DFT results

Task: estimate the HSE06 result for the complex formed by a C substitutional on O and a Sc substitutional on Zr in baddeleyite (ZrO2) (charge +1, spin 1, on the O site with 3 Zr at a mean 2.09 Å, about C1 symmetry, nucleus: Sc with 6 O at 2.03 to 2.22 Å and 1 C at 2.37 Å, part of the defect, 2.37 Å from the atom with the most spin) (remark: transition-metal guests' couplings missed their lab check).
Answer: principal ⁴⁵Sc hyperfine value (smallest in size) 3.90 MHz, principal ⁴⁵Sc hyperfine value (middle in size) -11.8 MHz, principal ⁴⁵Sc hyperfine value (largest in size) -14.6 MHz and core-polarization part of the isotropic ⁴⁵Sc hyperfine coupling -5.30 MHz

Task: estimate the HSE06 result for the complex formed by a Sc substitutional on Hf and a Ta substitutional on Hf in ferroelectric orthorhombic HfO2 (charge +1, spin 1/2, about C1 symmetry, nucleus: Sc with 7 O at 2.10 to 2.30 Å, part of the defect, 2.15 Å from the atom with the most spin) (remark: transition-metal guests' couplings missed their lab check; the electron may be partly the host's own).
Answer: principal ⁴⁵Sc hyperfine value (smallest in size) -14.5 MHz, principal ⁴⁵Sc hyperfine value (middle in size) -14.9 MHz, principal ⁴⁵Sc hyperfine value (largest in size) -15.7 MHz and core-polarization part of the isotropic ⁴⁵Sc hyperfine coupling 1.53 MHz